Computed values

orthorhombic BaSrZr2O6 (barium strontium zirconium oxide) (Pmm2) (biaxial ε∥ = +1.5%, (001) plane) was studied in PBE, where its electron effective mass equals 0.57 m_0.
Within PBE+D4, rhombohedral AlGa3PAs3 (R3m) (biaxial ε∥ = +1%, (0001) plane) is found to have an electron effective mass of 0.06 m_0.
Within PBEsol, orthorhombic KBiHf2O6 (potassium bismuth hafnium oxide) (Amm2) (biaxial ε∥ = -1.5%, (100) plane) is found to have an electron effective mass of 1.01 m_0.
Within PBE, trigonal GaAlN2 (gallium aluminum nitride) (P3m1) (biaxial ε∥ = -1%, (0001) plane) is found to have an electron effective mass of 0.26 m_0.